First-principles data

HSE06 predicts that N-site P paired with Ga-site Mn in hexagonal gallium nitride (charge +1, spin 3/2, about Cs symmetry, nucleus: Ga with 4 N at 1.93 to 1.95 Å, 3.29 Å from the atom with the most spin, mean of 2 alike) (remark: the isotropic part lacks core polarization) has a Fermi contact term for ⁶⁹Ga of 21.3 MHz and a ⁶⁹Ga anisotropic hyperfine parameter b (A∥ = a + 2b) of 1.60 MHz.

HSE06 on r2SCAN geometries gives an O atom (bonded to 1 In and 2 Ga at 1.85 to 2.31 Å) in amorphous In-Ga-Zn-O (In:Ga:Zn = 3:2:1) (defect-free, melt-quenched sample 5) (remark: such values missed their lab check; a learned potential made the glass; the sign means little, as η is near 1) a ¹⁷O QCC (C_Q) of 4.06 MHz.

LAK on r2SCAN geometries predicts that an O atom (bonded to 2 In and 2 Zn; 2.85 Å from the defect) (the higher in coupling of 2 such) at an O vacancy with one H 2.4 Å away (charge -1; as H on metal; the missing O was bonded to 1 In and 2 Zn; the metals nearest to the vacant site are Zn at 1.5 Å, Zn at 1.6 Å, In at 2.4 Å, Zn at 2.8 Å and Zn at 2.9 Å) in amorphous In-Ga-Zn-O (In:Ga:Zn = 5:1:6) (remark: such values missed their lab check; a learned potential made the glass; it may ionize in a larger cell; metals trap two of the electrons, and in HSE06 such forms are almost never as stable as charge +1; the sign means little, as η is near 1) has a ¹⁷O QCC (C_Q) of -3.37 MHz.

r2SCAN gives Si-site Pt in titanium disilicide in Cmcm (lowest-energy inequivalent site) (remark: not checked against measurements) a dissolution energy of Pt with elemental bulk Pt and Si as reference states of -1.01 eV.

r2SCAN+rVV10 predicts that the reaction C2H5* + H* → C2H6(g) (recombinative desorption) at two top atoms that face each other across a trough (In-C2H5 and N-H) on otherwise clean InN(10-10) surface (1.61 nm² supercell) has a transition-state interatomic distance of the C–H bond made in the reaction of 1.38 Å, a d(In–C) at the TS (bond cleaved) of 2.46 Å, a d(N–H) at the TS (bond cleaved) of 1.39 Å and a lower bound on the imaginary frequency of the transition state of 1433 cm^-1.

r2SCAN predicts that Ag on Pd's site in Pd2Si in P-62m (the lowest of the inequivalent sites) (remark: not checked against measurements) has a dissolution energy of Ag with elemental bulk Ag and Pd as reference states of 1.03 eV.

ωB97M-V/SMD//B3LYP-D4 gives the cleavage of the Al–O bond of the aluminum silicate cluster model Al(OH)2(H2O)-OSi(OH)3 by OH⁻ in water (explicit solvation by 3 extra waters, 1 molar etchant, hydrolytic mechanism) (remark: this method missed its lab check; the metal has fewer neighbors than in many solids, so may react far more easily than its film; the metal may hold too few waters; ωB97M-V's barriers on metals are below measured ones; forms with a further bridge, which can be much lower, were left out) a gas-phase ΔE_el part of the activation Gibbs energy at 25 °C of 70.6 kJ mol⁻¹, a continuum solvation correction ΔΔG_solv to the free-energy barrier at 25 °C of -14.5 kJ mol⁻¹, a contribution of the zero-point energy change to the free energy of activation at 25 °C of -5.4 kJ mol⁻¹, a thermal enthalpy contribution to ΔG‡ at 25 °C of -1.3 kJ mol⁻¹ and a ΔG‡ − ΔH‡ at 25 °C (entropic term, −TΔS‡) of 2.9 kJ mol⁻¹.

PBE0-D3(BJ) on r2SCAN+rVV10 geometries gives the reaction Ti-O + HBr → Ti-Br + H-O of one molecule with one Ti-O bond in amorphous phase of TiO2 (attack on Ti bonded to 6 O, cleaving one typical 1.74 Å bond to O that bridges 2 Ti at 165°) (remark: a learned potential made the glass; the molecule splits at another bond first; the attacked bond doesn't fully break) a theoretical zone-center band gap of the reacted supercell of 4.37 eV.

RPBE on rescaled r2SCAN geometries gives P trapped at a vacancy of Au in purple plague in Fm-3m (remark: not checked against measurements; the lowest interstitial has a host atom off its site, which may take a high barrier to reach; in the undisturbed crystal it would dissolve less, bind to vacancies more strongly and perhaps move faster) a log10 of the vacancy concentration per host atom required to trap 50% of the P at 100 °C of -43.7, a log10 of the vacancy concentration per host atom required to trap 50% of the P at 400 °C of -24.1 and a log10 of the vacancy concentration per host atom required to trap 50% of the P at 800 °C of -15.0.

PBEsol on HSE06 geometries gives Si-site Zr paired with Si-site C in low quartz (silica) (charge -1, spin 1/2, about C1 symmetry, nucleus: C with 3 O at 1.31 to 1.38 Å, part of the defect and with the most spin) (remark: a lower, rearranged state exists) an A_iso(¹³C) of 372 MHz, a dipolar part of the ¹³C hyperfine interaction, (A∥ − A_iso)/2 of 62.4 MHz and a Voronoi atomic spin population ρ of 0.599 electrons.

r2SCAN on HSE06 geometries gives O-site F paired with Al-site C in corundum (alumina) (charge +3, spin 1/2, about C1 symmetry, nucleus: O with 4 Al at 1.87 to 2.06 Å, 2.43 Å from the atom with the most spin) (remark: the sign means little, as η is near 1) a ¹⁷O nuclear quadrupole coupling e²Qq/h of 1.26 MHz.

rev-vdW-DF2 gives the formation of SiCl* and I* from adsorbed SiClI on (010)-oriented ScSi with Sc/Si surface termination (Miller indices for c < a < b) (remark: not checked against measurements; a bond is so stretched that an adsorbate may be little more than its pieces) a reaction energy for separately adsorbed reactants and products of -1.50 eV.

r2SCAN on r2SCAN+rVV10 geometries gives a C atom (bonded to 3 H, and to Hf of the surface) of intact adsorbed AlMe3 on fluorinated monoclinic HfO2(-111), with 18.3 F per nm² (coverage 0.76 per nm²) (remark: the surface is metastable, as it has a lower form; partly dissociated, with a bond stretched by over 18%; at best metastable, as a reacted form is lower; a bond of the surface opens) a Bader charge on C in the ground state of -0.56 e, a QTAIM charge of C in the presence of the core hole, including the hole's charge of -1.34 e and a gain in QTAIM electron population of the adsorbate due to the core hole (exaggerates the charge transfer) of 0.26.

r2SCAN+rVV10 gives a neutral Sn atom on C's site in H-covered diamond(001)-2×1 (1.01 nm² supercell) (remark: includes a rearrangement of the surface) a Bader charge of Sn in the sixth atomic layer of 1.77 e.

rev-vdW-DF2 predicts that the CF2C(O)CC(CF)O* → CC(O)CC(CF2)O* + F* step on the (001) face of Al/Cu-terminated η2-CuAl, indexed with b < c < a (remark: not checked against measurements) has a reaction energy for separately adsorbed reactants and products of -2.36 eV.

HSE06 gives Se-site Sb in MgZnSe2 in P-4m2 (ordered alloy) (remark: a further charge may be stable; not checked against measurements) a most positive stable charge state of 3 e and a lowest stable charge state q of -1 e.

r2SCAN-D4//ωB97X-D3(BJ) gives the gas-phase ligand exchange Ti(CH3)2Cp2 + AlH3 → TiH(CH3)2Cp + AlH2Cp (remark: not checked against measurements) an enthalpy change at 298 K from the separated reactants to the singlet activated complex of step 2 of 2 of 5.1 kJ mol⁻¹.

CCSD(T)//ωB97X-D3(BJ) gives the gas-phase dissociative ionization e⁻ + PdCpH → PdCp⁺ + H + 2 e⁻ (remark: not checked against measurements) a thermochemical threshold at 0 K of 9.52 eV.

transition-state theory on PBEsol gives a lone F ad-atom on Ir(110) (remark: the same calculation in r2SCAN+rVV10 missed its lab check on barriers) a hopping rate per path in the easiest direction at 25 °C of 1.5e+09 s⁻¹, a hopping rate per path in the easiest direction at 100 °C of 7.3e+09 s⁻¹, a hopping rate per path in the easiest direction at 250 °C of 4.4e+10 s⁻¹ and a hopping rate per path in the easiest direction at 400 °C of 1.2e+11 s⁻¹.

PBEsol predicts that the Si vacancy paired with an interstitial N atom in diplatinum silicide in I4/mmm (in a hole beside the vacant site) (remark: not checked against measurements) has a formation energy relative to that of off-center N on Si's site of -0.33 eV, a formation energy relative to the most stable N site in the extreme Pt-rich limit, where a native defect has zero formation energy of 0.00 eV, a formation energy relative to the most stable N site in the extreme Si-rich limit, where a native defect has zero formation energy of 4.38 eV and a formation energy above that of the most favorable N site, for chemical potentials at the middle of their allowed range of 2.06 eV.

RPBE gives hydrogen diffusion along the CSL heterointerface of Mo(110) and Ta-terminated TaN(0001) in the WC structure (surface cell ratio 15:14, misorientation 0.4°, ε1 = 1.4% and ε2 = -0.7% in TaN) (remark: the same calculation in r2SCAN missed its lab check; an idealized interface) an activation energy Q for diffusion parallel to [-111], incl. any defect formation of 0.67 eV, an activation energy Q for diffusion parallel to [1-12], incl. any defect formation of 0.67 eV, an activation energy difference relative to bulk diffusion, along the easiest direction of 0.51 eV and a segregation-corrected activation energy difference, Q_gb + E_seg − Q_bulk (easiest direction) of -0.25 eV.

r2SCAN gives cobalt monosilicide in P213 (B20 structure, tensile strain along [110] with all other stress components zero) a volume strain ε_V in tension at ε = 13.2% of 6.0 % and a volume strain ε_V in tension at ε = 15% of 6.2 %.

transition-state theory on r2SCAN+rVV10 gives an isolated W adatom on Al(111) with 25% Zr in the top layer (remark: not checked against measurements; the adatom is only metastable, as it can enter the surface; the search for paths was incomplete; the adatom is metastable, as it's lower once it enters or rearranges the surface; a saddle lies slightly off the traced path; functionals disagree on its spin; the added element's arrangement is assumed; the prefactor is assumed, and may be tenfold off) an exchange rate per path with a surface atom at 25 °C of 2.6e+11 s⁻¹.

PBEsol gives diffusion of the substitutional S–Ir-vacancy pair along the Σ3 (112)[1-10] STGB of CsCl-type IrAl (remark: not checked against measurements; a path might leave an antisite behind; a lower path may exist) a migration activation energy E_a,m parallel to [11-1] of 4.71 eV, a migration barrier along the easiest direction, referenced to bulk of -0.50 eV and a migration barrier in the easiest direction minus the bulk's, plus the segregation energy of -1.52 eV.

DD-PBE0 on HSE06 geometries predicts that Si-site Bi in sinoite (disilicon dinitride oxide) (charge 0, spin 1/2, about C1 symmetry, nucleus: Si with 1 O at 1.63 Å and 3 N at 1.72 to 1.73 Å, 1.63 Å from the atom with the most spin) (remark: the isotropic part lacks core polarization) has an isotropic HFCC of ²⁹Si of 16.2 MHz and an anisotropic part b of the silicon-29 hyperfine interaction (where A∥ = a + 2b) of -0.95 MHz.

r2SCAN predicts that an O atom (bonded to 4 Zn; 2.87 Å from the defect) at an O vacancy holding two H (charge 0; as two H on metals; the missing O was bonded to 1 In, 1 Ga and 2 Zn; nearest metals In at 2.1 Å, Zn at 2.1 Å, Zn at 2.1 Å, Ga at 2.5 Å and Zn at 3.4 Å) in amorphous In-Ga-Zn-O (In:Ga:Zn = 1:1:2) (remark: such values missed their lab check; a learned potential made the glass) has a ¹⁷O QCC (C_Q) of 2.24 MHz and an EFG tensor asymmetry of 0.72.

r2SCAN+rVV10 gives Ca-Nb co-doped m-HfO2 (P21/c), 6.25 cat% Ca and 12.5 cat% Nb (cell and ions relaxed to zero stress, single Hf26Nb4Ca2O64 SQS cell) a mass per unit volume of 9.275 g/cc and an effective IR-active phonon frequency of 340 cm^-1.

r2SCAN gives Y migration by the vacancy mechanism in Ta2C in P-3m1 (on Ta's site, paired with a vacancy of Ta) an Y magnetic moment in the lowest-energy configuration of 0.11 μ_B, a defect-induced volume change upon relaxation, lowest-energy state of 4.1 Å^3, a shortest Y-C distance in the lowest-energy state of 2.38 Å and a shortest Y-Ta distance in the lowest-energy state of 2.99 Å.

r2SCAN predicts that Ti-site Ru in tetragonal strontium titanate in I4/mcm (total magnetization (μB): 3 for q = +1, 2 for q = 0) (remark: depends on the cell's size; may include a distortion of the host itself; such barriers missed their lab check, and real ones can be far lower) has an E_b (Marcus), electron capture, q = +1 of 0.00 eV, a hole capture barrier E_b (classical, CCD, initial charge state q = 0) of 0.18 eV and a Marcus barrier for valence-band hole capture by the 0 charge state of 0.18 eV.

r2SCAN+rVV10 + harmonic transition-state theory on rescaled r2SCAN geometries and vibrations gives He hopping between interstitial positions in TiAlN2 in I41/amd (maximum over directions, along [001], 1 bar of helium, treated as a dilute solid solution with no compound phases) (remark: not checked against measurements) a log10 permeability in atoms/(m·s) at 100 °C of -58.7, a log10 permeability in atoms/(m·s) at 400 °C of -25.5 and a log10 permeability in atoms/(m·s) at 800 °C of -10.0.

r2SCAN+rVV10 predicts that the band of the symmetric Ge-H stretch of GeH2 bonded to two Ge (one mode per cell) at the reacting site after the step Ge2H6(g) → Ge2H5* + H* (at the two atoms of one dimer (bare Ge and bare Ge)) on otherwise H-covered Si(001)-2×1 (2.4 nm² cell) (remark: not checked against measurements; the product may have lower forms) has a surface-normal component of the infrared intensity per cell of 21 km/mol.

TASK gives missing O atom with S added, near the boundary of amorphous HfO2 on amorphous In2O3 (in the amorphous In2O3, 2.4 Å away from interface 1) (remark: one site in one model; a metastable level in HSE06; the glass itself may hold the carrier; includes a wider rearrangement of the stack; the same calculation in HSE06 missed its lab check) an E_t − E_v (+3/+2), a-In2O3 of 0.77 eV.